Task: estimate the LAK on r2SCAN geometries result for a Zn atom (bonded to 5 O; to 4 O without the defect; 3.72 Å from the defect) at an O vacancy holding one H (charge -1; as H on metal; the missing O was bonded to 4 In; nearest metals In at 1.7 Å, In at 2.2 Å, In at 2.3 Å, In at 2.6 Å and In at 3.7 Å) in amorphous mixed oxide of indium, gallium and zinc in the atomic proportions 5:1:6 (remark: such values missed their lab check; a learned potential made the glass; it may ionize in a larger cell; metals trap two of the electrons, and in HSE06 such forms are almost never as stable as charge +1).
Answer: quadrupole coupling C_Q of ⁶⁷Zn -26.6 MHz

Task: estimate the harmonic transition-state theory on RPBE//rev-vdW-DF2 result for the reaction W(N(CH3)2)* → W(CH3NCH2)* + H* on Si-terminated tetragonal WSi2(112) (remark: the barrier may be too low, as DFT didn't follow the whole path).
Answer: log10 of the forward rate constant in s⁻¹ (200 °C) 3.8, log10 of the forward rate constant in s⁻¹ (300 °C) 5.4, log10 of the forward rate constant in s⁻¹ (400 °C) 6.5 and log10 of the backward rate constant in s⁻¹ (300 °C, per site at unit coverages) 5.5

Q: What does DFT-HSE06 give for near-interface V_N, Si₃N₄ on the polar faces of Al₀.₂₅Ga₀.₇₅N (2.3 Å from the N-face Al₀.₂₅Ga₀.₇₅N (0001̄) interface (interface 2) into the amorphous Si₃N₄, bonded to 3 Si) (remark: one site in one model; one charge is only metastable; the glass itself may hold the carrier; the defect moves or rebonds away from this site; not converged with the cell's size; this method missed its lab check)?
A: The transition level above valence band of Al0.25Ga0.75N (-2/-3) is 4.06 eV, the transition level below conduction band of Al0.25Ga0.75N (-2/-3) is -0.34 eV, the transition level above valence band of amorphous Si3N4 (-2/-3) is 3.48 eV and the transition level below conduction band of amorphous Si3N4 (-2/-3) is 0.97 eV.

Q: What does DFT-r2SCAN give for monoclinic (P21/c) Hf0.5Zr0.5O2 with Al on 12.5% of the cation sites and Nb on 12.5% of the cation sites (stress-free, one quasi-random Hf12Zr12Al4Nb4O64 cell) (remark: not checked against measurements)?
A: The shortest edge of the pseudocubic cell is 5.069 Å, the middle edge of the pseudocubic cell is 5.087 Å and the longest edge of the pseudocubic cell is 5.319 Å.

Task: estimate the PBEsol on rescaled r2SCAN geometries result for an isolated [110] wire in vacuum, 1.52 nm in diameter, of Au [#225] (30 atoms in one repeat length).
Answer: density of states at the Fermi level 0.287 states/(eV atom)

Q: What does PBEsol (partly with r2SCAN force constants) + T-matrix and Boltzmann transport give for an O atom occupying a N lattice site in GaN (+1 charge state, 1 × 10²⁰ defects per cm³, excluding scattering by free carriers, isotropic average) (remark: the same calculation in r2SCAN missed its lab check on dopants that give free carriers)?
A: The lattice thermal conductivity at 300 K (with only the defect's mass change) is 224 W/(m K).

Task: estimate the PBEsol on HSE06 geometries result for an oxygen–hafnium divacancy in monoclinic HfO₂ (charge -1, spin 1/2, on the O site with 3 Hf at a mean 2.08 Å, about C1 symmetry, nucleus: O with 2 Hf at 2.12 to 2.19 Å, with the most spin) (remark: this charge is never the stable one).
Answer: isotropic ¹⁷O hyperfine coupling a -27.5 MHz, axial ¹⁷O hyperfine coupling b (A∥ = a + 2b) -104 MHz, quadrupole coupling eQVzz/h of ¹⁷O -11.8 MHz and net spin on the atom (in its Voronoi cell) 0.715 electrons

Task: estimate the DFT-HSE06 result for an Ir atom occupying a Zr lattice site in baddeleyite (ZrO₂) (lowest-energy structure taken separately for each charge) (remark: the supercell may bias an open shell's anisotropy; not checked against measurements).
Answer: change in formation energy at a hydrostatic volume change of -1.5% (charge 0) -30 meV, change in formation energy at a hydrostatic volume change of +1.5% (charge 0) 37 meV, change in formation energy at -2% biaxial strain in the (001) plane (charge 0) -238 meV, change in formation energy at +2% biaxial strain in the (001) plane (charge 0) 173 meV, change in formation energy at -1% strain under uniaxial stress along [100] (charge 0) 0 meV and change in formation energy at +1% strain under uniaxial stress along [100] (charge 0) 4 meV

Task: estimate the HSE06 + Boltzmann transport with a constant mean free path result for Y₂Rh₃Ge [#166] (crystal structure from r2SCAN) (remark: the same calculation in r2SCAN missed its lab check; so anisotropic that a polycrystal's value can lie far from the mean).
Answer: ordinary weak-field Hall coefficient at 295 K (negative if electron-like) (field along a) -1.34 ×10⁻¹⁰ m³/C, ordinary weak-field Hall coefficient at 295 K (negative if electron-like) (field along c) 3.35 ×10⁻¹⁰ m³/C and ordinary weak-field Hall coefficient at 295 K (negative if electron-like) (averaged over directions) 0.220 ×10⁻¹⁰ m³/C

Task: estimate the ωB97M-V//ωB97X-D3(BJ) result for the gas-phase dissociation MoCl(CO)5⁻ → MoCl(CO)4⁻ + CO (remark: not checked against measurements).
Answer: dissociation energy at 0 K 1.01 eV

Task: estimate the r2SCAN+rVV10 result for a metal–ferroelectric–metal stack (P4mm BaTiO₃ (001) film, TiC (001) electrodes, short-circuited) (16 cation planes thick, ending in TiO2 below and BaO above, rock-salt TiC strained to fit the film, abrupt single-domain model, polarized away from the top interface) (remark: not checked against measurements; the electrode is strained by up to 8.2%; sensitive to the k-mesh; carriers spilled into the film in r2SCAN+rVV10, so barriers and fields reflect a pinned band edge, not the interface).
Answer: electric displacement field in the film's middle 33.8 μC/cm²

Task: estimate the DFT-r2SCAN result for an O atom (bonded to 1 In and 2 Ga; 2.62 Å from the defect) at interstitial H (charge -1; as H on metal; nearest metals Ga at 1.6 Å, Zn at 1.7 Å, Ga at 2.5 Å, Ga at 3.0 Å and In at 3.0 Å) in amorphous In-Ga-Zn oxide (In:Ga:Zn = 2:3:1) (remark: not checked against measurements; a learned potential made the glass; usually not the lowest form at this charge; includes a lasting rearrangement of the glass; without the cell's charged background, about 0.2 eV higher per unit of positive charge; with the core hole its sign may differ).
Answer: initial-state O 1s binding-energy shift (relative to its element's mean in the defect-free film) -0.60 eV and initial-state O 1s binding-energy shift (relative to the same atom without the defect) 0.12 eV